Calculated properties

bare W(110) surface, reaction SiH2(NEt2)2 → SiH(NEt2)2* + H* (SiH2(NEt2)2 = bis(diethylamino)silane) at a full inhibitor layer of butanethiol (bound by BuSH → C4H9S* + ½ H2; 6.1 per nm²), 1.48 nm² supercell by rev-vdW-DF2//r²SCAN+rVV10 (remark: not checked against measurements; from a constrained structure, not a true saddle; the inhibitors move aside, over an unknown barrier) => transition-state energy referenced to the reactants at infinite separation 8.67 eV, activation barrier relative to the adsorbed state 9.08 eV, ΔE_TS, inhibited minus uninhibited surface, each at its best site 12.08 eV
bare TiN(100), reaction Ru(EtCp)2 → C14H17Ru* + H* (by C-H scission, on the surface's metal atoms; Ru(EtCp)2 = bis(ethylcyclopentadienyl)ruthenium) at a full inhibitor layer of diethyl disulfide (bound by Et2S2 → 2 C2H5S*; 2.8 per nm²), less one molecule per cell,, 1.78 nm² cell by r²SCAN+rVV10 (remark: not checked against measurements) => transition-state energy referenced to the reactants at infinite separation 1.34 eV, activation barrier relative to the adsorbed state 2.14 eV, ΔE_TS, inhibited minus uninhibited surface, each at its best site 1.02 eV
bare Ru(0001), reaction TiBr4 → TiBr3* + Br* at a full inhibitor layer of aniline (bound by aniline → C6H6N* + ½ H2; 1.9 per nm²), less one molecule per cell,, 1.57 nm² cell by rev-vdW-DF2//r²SCAN+rVV10 (remark: not checked against measurements; other bonds change too) => reaction energy before product desorption, relative to the separated reactants -4.01 eV
a-HfO2 with an OH site density of 6.7 sites/nm², B2H6 adsorbed, 1.19 nm² supercell by transition-state theory on optB88-vdW//r²SCAN+rVV10 (remark: not checked against measurements; one patch of a glass that a learned potential made) => activation energy of non-dissociative desorption at 250 °C (Arrhenius) 0.51 eV, base-10 logarithm of the rate constant for desorption of the intact molecule in s⁻¹ at 150 °C 9.1, base-10 logarithm of the rate constant for desorption of the intact molecule in s⁻¹ at 250 °C 10.3, base-10 logarithm of the rate constant for desorption of the intact molecule in s⁻¹ at 350 °C 11.1, base-10 logarithm of the rate constant for desorption of the intact molecule in s⁻¹ at 450 °C 11.6
amorphous SiO2 with 4.1 OH per nm², reaction O-H* + Ru(EtCp)2 → O-Ru(EtCp)* + EtCpH (Ru(EtCp)2 = bis(ethylcyclopentadienyl)ruthenium) at a full inhibitor layer of (dimethylamino)dimethyl(3,3,3-trifluoropropyl)silane (bound by SiMe2(C2H4CF3)(NMe2) + H* → SiC5H10F3* + C2H7N; 2.1 per nm²), less one molecule per cell,, 1.45 nm² cell, gas at 10 Pa by transition-state theory on HSE06-D3(BJ)//r²SCAN+rVV10 (remark: not checked against measurements; from a constrained structure, not a true saddle; one patch of a glass that a learned potential made; the slab has a lower form; with estimated vibrations) => k_B T² d ln k/dT for the reaction from the adsorbed state at 250 °C 2.80 eV, lg(k/s⁻¹) for the reaction starting from the adsorbed state, 250 °C -15.9, log10 of the reverse rate constant in s⁻¹ at 250 °C 2.9, log10 of the reaction probability per impingement at T = 250 °C -23.7
bare Cu(111) surface, reaction Mo(PhEt)2 → MoC8H10* + C8H10* (Mo(PhEt)2 = bis(ethylbenzene)molybdenum), 1.48 nm² supercell by r²SCAN+rVV10 (remark: not checked against measurements; a structure isn't fully relaxed) => adsorbed-product state energy with respect to the isolated reactants (with annealing of the surface) -1.63 eV